DFT results

We ran r²SCAN+rVV10 on C20H40CoN4O12 (P-1) and found that its electrons per atom (filled shells, C 2p) is 2.7, its band centre from the valence band top (filled shells, C 2p) is -6.58 eV, its electrons per atom (filled shells, O 2p) is 4.8 and its band centre from the valence band top (filled shells, O 2p) is -4.95 eV.